1. Ni₃IrSi₄ (nickel iridium silicide) (space group Pm, monoclinic), substitutional Ga on the Si site (GaSi) (site 4 of 4), 1 in 16: PET-MAD-S 1.6 (machine-learned potential) ΔE_sub 0.3 eV